Simulation summary

Formula  Space group  Case  Functional  Superconducting temperature with 0.05 electrons per atom in r2SCAN [K]  Superconducting temperature by anisotropic theory with 0.05 electrons per atom in r2SCAN [K]  Electron-phonon coupling λ with 0.05 electrons per atom in r2SCAN  Logarithmic mean energy of the phonons that couple with 0.05 electrons per atom in r2SCAN [meV]
InSiTe₃  R3̄, no. 148  carriers: electrons, per-atom: 0.05  DFT (r2SCAN)  1.1  1.2  0.48  9.9
SbSiTe3  R-3  carriers: electrons, per-atom: 0.05  DFT (r2SCAN)  9.9  10.1  1.60  6.1
CdI2-type GeS₂  -  carriers: electrons, per-atom: 0.05  DFT (r2SCAN)  2.2  2.3  0.47  24.2
berndtite (SnS₂)  P3̄m1, no. 164  carriers: electrons, per-atom: 0.05  DFT (r2SCAN)  5.7  5.7  0.62  20.9